Computed values

crystal	system	theory	remark	result
Ge(111), with one H on each top Ge atom	band of the Ge-H stretch of GeH bonded to three Ge (4 modes per cell) at the reacting site after the step Ge-H* + MoO2Cl2 → Ge-MoO2Cl* + HCl, 1.2 nm² cell	rev-vdW-DF2	not checked against measurements; the product may have lower forms	I<sub>IR</sub> per cell (E ⊥ surface) 35 km/mol
Si(100)-(2×1), with one NH2 and one H on each dimer, and every NH2 on the same side of the row	band of the antisymmetric N-H stretch of NH2 bonded to Hf and Si (one mode per cell) at the reacting site after the step N-H* + HfCl4 → N-HfCl3* + HCl, 1.2 nm² cell	r²SCAN+rVV10	not checked against measurements; the product may have lower forms	I<sub>IR</sub> per cell (E ⊥ surface) 0.4 km/mol
β-Si<sub>3</sub>N<sub>4</sub>(0001) surface terminated with 6.0 NH<sub>2</sub> and 6.0 NH per nm²	band of the antisymmetric N-H stretch of hydrogen-bonded NH2 bonded to Si (one mode per cell) at the reacting site after the step N-H* + RuCp2 → N-Ru(C5H5)* + CpH, 1.5 nm² per periodic cell	rev-vdW-DF2	not checked against measurements; the product may have lower forms	I<sub>IR</sub> per cell (E ⊥ surface) 16 km/mol
hydroxyl-covered (0001) face of alpha-Al<sub>2</sub>O<sub>3</sub> with 15.3 bridged OH groups/nm²	band of the Al-O stretch of O bonded to two Al and Hf (mixed with the bend of CH bonded to two C; one mode per cell) at the reacting site after the step O-H* + Hf(MeCp)2Me(OMe) → O-Hf(MeCp)2(OMe)* + CH4, 1.4 nm² per periodic cell	DFT-PBEsol	not checked against measurements; the product may have lower forms; rough, from few k-points	I<sub>IR</sub> per cell (in-plane, x + y) 79 km/mol
alpha-cristobalite SiO<sub>2</sub> (101) surface carrying 4.9 × 10¹⁴ single silanols/cm²	band of the O-H stretch of OH bonded to Al (2 modes per cell) at the reacting site before the step Al-O-H* + HfCl4 → Al-O-HfCl3* + HCl (earlier: AlMe3 monomer binds at O-H and loses Me as CH4, then H2O replaces the grafted group's Me with OH, releasing CH4 (twice)), 1.6 nm² per periodic cell	r²SCAN+rVV10	not checked against measurements	I<sub>IR</sub> per cell (E ⊥ surface) 52 km/mol
pristine Mo(110)	band of the antisymmetric deformation of CH3 bonded to N (the higher in wavenumber of 2 such; 2 modes per cell) at the reacting site after the step SiMe3(NMe2) → SiMe3* + NMe2*, 1.1 nm² per periodic cell	rev-vdW-DF2	not checked against measurements; the product may have lower forms	I<sub>IR</sub> per cell (E ⊥ surface) 5.5 km/mol
hydroxylated monoclinic HfO<sub>2</sub>(-111) slab carrying 2.3 bridging and 2.3 terminal OH groups per square nanometer	band of the antisymmetric C-H stretch of CH2 bonded to two C (one mode per cell) at the reacting site after the step O-H* + Ru(EtCp)(dmpd) → O-Ru(EtCp)* + Hdmpd (dmpd = 2,4-dimethylpentadienyl), 1.3 nm² per periodic cell	rev-vdW-DF2	not checked against measurements; the product may have lower forms	I<sub>IR</sub> per cell (E ⊥ surface) 0.4 km/mol
bare Ir(111)	band of the symmetric C-H stretch of CH3 bonded to Al and Ir (one mode per cell) at the reacting site before the step Cl* + AlMe2* → AlMe2Cl (earlier: AlMe2Cl monomer dissociates at its bond to Cl), 1.0 nm² cell	rev-vdW-DF2	not checked against measurements	I<sub>IR</sub> per cell (E ⊥ surface) 4.9 km/mol
AlN(10-10), with one NH2 on each top Al and one H on each top N	band of the antisymmetric N-H stretch of NH2 bonded to Hf (2 modes per cell) at the reacting site after the step N-H* + N-Hf(NH2)3* → (N)2Hf(NH2)2* + NH3 (earlier: HfCl4 binds at N-H and loses Cl as HCl, then NH3 replaces the grafted group's Cl with NH2, releasing HCl (three times)), 0.9 nm² cell	r²SCAN+rVV10	not checked against measurements; the product may have lower forms	I<sub>IR</sub> per cell (E ⊥ surface) 5.0 km/mol
amorphous InGaZnO<sub>4</sub> with 6.9 OH/nm²	band of the W-F stretch of F bonded to W (the 2nd highest in wavenumber of 3 such; one mode per cell) at the reacting site before the step O-WF5* + H2O → O-WF4(OH)* + HF (earlier: WF6 binds at O-H and loses F as HF), 1.2 nm² per periodic cell	r²SCAN+rVV10	not checked against measurements; one small patch, and a learned potential made the glass	I<sub>IR</sub> per cell (E ⊥ surface) 23 km/mol
p(2×2)-O on Ru(0001) at a quarter monolayer in hcp hollows	band of the rock of CH3 bonded to N (mixed with the antisymmetric N-C stretch of CH3 bonded to N; the 2nd highest in wavenumber of 3 such; 2 modes per cell) at the reacting site after the step SiMe3(NMe2) → SiMe3* + NMe2*, 1.0 nm² per periodic cell	DFT-PBEsol	not checked against measurements; the product may have lower forms	I<sub>IR</sub> per cell (E ⊥ surface) 0.9 km/mol
otherwise clean Si0.25Ge0.75(001)-2×1	band of the Si-H stretch of SiH bonded to two Ge and Si (2 modes per cell) at the reacting site before the step H* + H* → H2(g) (at the two atoms of one dimer (Si-H and Si-H)), 2.5 nm² per periodic cell	DFT-PBEsol	not checked against measurements	I<sub>IR</sub> per cell (E ⊥ surface) 25 km/mol
4H-SiC(0001):OH (1 OH per top Si)	band of the Si-C stretch of CH3 bonded to Si (mixed with the rock of CH3 bonded to Si; 2 modes per cell) at the reacting site after the step O-H* + SiMe3(NMe2) → O-SiMe3* + HNMe2, 1.0 nm² per periodic cell	DFT-PBEsol	not checked against measurements; an idealized termination; the product may have lower forms	I<sub>IR</sub> per cell (E ⊥ surface) 0.3 km/mol
Si<sub>0.5</sub>Ge<sub>0.5</sub>(100) with OH bonded to each dimer's Si and H bonded to its Ge, alternating from side to side along the dimer row	band of the bend of OH bonded to Si (mixed with the Si-O stretch of OH bonded to Si; motion of the slab's own bonds; one mode per cell), 1.2 nm² per periodic cell	DFT-PBEsol	not checked against measurements; one random arrangement of the alloy; rough, from few k-points	I<sub>IR</sub> per cell (in-plane, x + y) 57 km/mol
TiN(111), with a full layer of NH in the places of the next N	band of the Mo-Cl stretch of Cl bonded to Mo (mixed with the antisymmetric Ti-N stretch of N bonded to Mo and three Ti; one mode per cell) at the reacting site after the step N-H* + MoO2Cl2 → N-MoO2Cl* + HCl, 0.9 nm² cell	rev-vdW-DF2	not checked against measurements; an idealized termination; the product may have lower forms	I<sub>IR</sub> per cell (E ⊥ surface) 7.8 km/mol
pristine Al(111)	band of the symmetric C-H stretch of CH3 bonded to N (2 modes per cell) at the reacting site after the step SiMe3* → SiMe2* + Me* (earlier: SiMe3(NMe2) dissociates at its bond to NMe2), 1.1 nm² per periodic cell	r²SCAN+rVV10	not checked against measurements; the product may have lower forms	I<sub>IR</sub> per cell (E ⊥ surface) 7.7 km/mol
one-third dissociated H<sub>2</sub>S monolayer on zinc-blende ZnS(110) (one molecule per surface Zn, fragments SH and H)	band of the antisymmetric Si-C stretch of CH3 bonded to Si (mixed with the rock of CH3 bonded to Si; one mode per cell) at the reacting site after the step S-H* + SiMe3(NMe2) → S-SiMe3* + HNMe2, 1.2 nm² per periodic cell	rev-vdW-DF2	not checked against measurements; the product may have lower forms	I<sub>IR</sub> per cell (E ⊥ surface) 0.0 km/mol